Simulation summary

r²SCAN with semicore states predicts that an O atom (bonded to 3 In and 1 Ga at 2.10 to 2.28 Å) in indium gallium oxide (amorphous, 1 In per 2 Ga) (no defects, quench #4) (remark: such values missed their lab check; a learned potential made the glass) has an electric quadrupole coupling constant C_Q of the O-17 nucleus of 3.65 MHz.
HSE06 on r²SCAN geometries predicts that an O atom (of a hydroxyl; neighbours Ga at 2.24 Å (which has 6 O), In at 2.26 Å (5 O), In at 2.28 Å (6 O); H at 0.969 Å; 0.97 Å from the defect) at interstitial H (charge -1; as a hydroxyl; nearest metals Ga at 2.4 Å, In at 2.6 Å, In at 2.7 Å, In at 2.8 Å and In at 2.9 Å) in indium gallium oxide (amorphous, 3 In per 1 Ga) (remark: such values missed their lab check; a learned potential made the glass; metals trap two of the electrons, and in HSE06 such forms are almost never as stable as charge +1; includes a lasting rearrangement of the glass) has an electric quadrupole coupling constant C_Q of the O-17 nucleus of -6.54 MHz and a quadrupolar asymmetry parameter ηQ of 0.31.
LAK on r²SCAN geometries gives an O atom (bonded to 3 In and 1 Zn; to 3 In without the defect; 3.55 Å from the defect) at interstitial H (charge -1; as a hydroxyl; nearest metals In at 2.4 Å, Ga at 2.5 Å, In at 2.8 Å, In at 2.8 Å and In at 3.2 Å) in amorphous In-Ga-Zn oxide (In:Ga:Zn = 2:1:1) (remark: such values missed their lab check; a learned potential made the glass; it may ionize in a larger cell; metals trap two of the electrons, and in HSE06 such forms are almost never as stable as charge +1; includes a lasting rearrangement of the glass) an electric quadrupole coupling constant C_Q of the O-17 nucleus of 3.60 MHz.
LAK on r²SCAN geometries gives an O atom (bonded to 1 Ga and 2 Zn at 1.83 to 1.96 Å) in amorphous In-Ga-Zn oxide (In:Ga:Zn = 1:3:6) (defect-free, quenched sample 7) (remark: such values missed their lab check; a learned potential made the glass) an electric quadrupole coupling constant C_Q of the O-17 nucleus of 4.88 MHz.
LAK on r²SCAN geometries predicts that an O atom (bonded to 3 Ga at 1.86 to 1.89 Å) in amorphous In-Ga-Zn oxide (In:Ga:Zn = 2:3:1) (defect-free, quenched sample 3) (remark: such values missed their lab check; a learned potential made the glass) has an electric quadrupole coupling constant C_Q of the O-17 nucleus of 4.86 MHz.
LAK on r²SCAN geometries predicts that an O atom (bonded to 4 In at 2.09 to 2.46 Å) in indium gallium oxide (amorphous, 2 In per 1 Ga) (no defects, quench #6) (remark: such values missed their lab check; a learned potential made the glass) has an electric quadrupole coupling constant C_Q of the O-17 nucleus of -2.56 MHz.
LAK on r²SCAN geometries gives an O atom (bonded to 2 In and 2 Zn; 3.02 Å from the defect) at interstitial H (charge -1; as H on metal; nearest metals Zn at 1.7 Å, In at 1.9 Å, In at 2.8 Å, Zn at 2.8 Å and Zn at 2.9 Å) in indium zinc oxide (amorphous, 1 In per 5 Zn) (remark: such values missed their lab check; a learned potential made the glass; usually not the lowest form at this charge) an electric quadrupole coupling constant C_Q of the O-17 nucleus of 2.04 MHz.
LAK on r²SCAN geometries gives an O atom (bonded to 1 In and 2 Zn; 2.63 Å from the defect) at an O vacancy with one H 2.2 Å away (charge -1; as H on metal; the missing O was bonded to 2 In and 1 Zn; the metals nearest to the vacant site are In at 1.6 Å, In at 1.8 Å, Zn at 2.3 Å, In at 3.2 Å and In at 3.3 Å) in indium zinc oxide (amorphous, 1 In per 1 Zn) (remark: such values missed their lab check; a learned potential made the glass; the structure isn't a minimum in HSE06; it may ionize in a larger cell; metals trap two of the electrons, and in HSE06 such forms are almost never as stable as charge +1) an electric quadrupole coupling constant C_Q of the O-17 nucleus of 3.43 MHz.